We ran r²SCAN on SrRh<sub>2</sub>Sn<sub>4</sub> (No. 62) and found that its principal component of the electric field gradient at the strontium site is 3.25 ×10²¹ V/m², its Sr quadrupolar asymmetry parameter η<sub>Q</sub> is 0.51, its magnitude of e²qQ/h at the Sr site is 24.0 MHz and its highest Sr NQR frequency is 3.91 MHz. We ran r²SCAN on Cu<sub>4</sub>CoGe<sub>2</sub>S<sub>7</sub> (No. 5) and found that its principal component of the electric field gradient at the cobalt site is 3.99 ×10²¹ V/m², its Co quadrupolar asymmetry parameter η<sub>Q</sub> is 0.01, its magnitude of e²qQ/h at the Co site is 40.5 MHz, its highest Co NQR frequency is 8.68 MHz, its principal component of the electric field gradient at the germanium site is 5.73 ×10²¹ V/m² and its Ge quadrupolar asymmetry parameter η<sub>Q</sub> is 0.51. We ran r²SCAN on SrMgGe (No. 189) and found that its principal component of the electric field gradient at the strontium site is 5.43 ×10²¹ V/m², its Sr quadrupolar asymmetry parameter η<sub>Q</sub> is 0.17, its magnitude of e²qQ/h at the Sr site is 40.1 MHz, its highest Sr NQR frequency is 6.66 MHz, its principal component of the electric field gradient at the magnesium site is -0.78 ×10²¹ V/m² and its Mg quadrupolar asymmetry parameter η<sub>Q</sub> is 0.93. When C<sub>10</sub>H<sub>8</sub>Br<sub>4</sub>Cu<sub>2</sub>S<sub>8</sub> (No. 14) is calculated with r2SCAN+rVV10, the principal component of the electric field gradient at the copper site is 5.60 ×10²¹ V/m², the Cu quadrupolar asymmetry parameter η<sub>Q</sub> is 0.25, the magnitude of e²qQ/h at the Cu site is 29.8 MHz and the highest Cu NQR frequency is 15.1 MHz. When CaTiW(PO4)3 (Cc) is calculated with r2SCAN+U, the principal component of the electric field gradient at the calcium site is -4.48 ×10²¹ V/m², the Ca quadrupolar asymmetry parameter η<sub>Q</sub> is 0.07, the magnitude of e²qQ/h at the Ca site is 4.42 MHz, the highest Ca NQR frequency is 0.947 MHz, the principal component of the electric field gradient at the titanium site is -9.18 ×10²¹ V/m² and the Ti quadrupolar asymmetry parameter η<sub>Q</sub> is 0.12. When CsZr<sub>2</sub>Cl<sub>7</sub> (No. 11) is calculated with r2SCAN+rVV10, the principal component of the electric field gradient at the cesium site is 1.80 ×10²¹ V/m², the Cs quadrupolar asymmetry parameter η<sub>Q</sub> is 0.89, the magnitude of e²qQ/h at the Cs site is 0.149 MHz, the highest Cs NQR frequency is 0.029 MHz, the principal component of the electric field gradient at the zirconium site is 7.42 ×10²¹ V/m² and the Zr quadrupolar asymmetry parameter η<sub>Q</sub> is 0.49. We ran r²SCAN on LaCo2P2 (P4/nmm) and found that its principal component of the electric field gradient at the lanthanum site is -0.51 ×10²¹ V/m², its La quadrupolar asymmetry parameter η<sub>Q</sub> is 0.00, its magnitude of e²qQ/h at the La site is 2.54 MHz and its highest La NQR frequency is 0.544 MHz. When CuMg<sub>4</sub>Al<sub>9</sub>Si<sub>9</sub>O<sub>36</sub> (No. 3) is calculated with r²SCAN, the principal component of the electric field gradient at the copper site is 7.19 ×10²¹ V/m², the Cu quadrupolar asymmetry parameter η<sub>Q</sub> is 0.24, the magnitude of e²qQ/h at the Cu site is 38.2 MHz and the highest Cu NQR frequency is 19.3 MHz.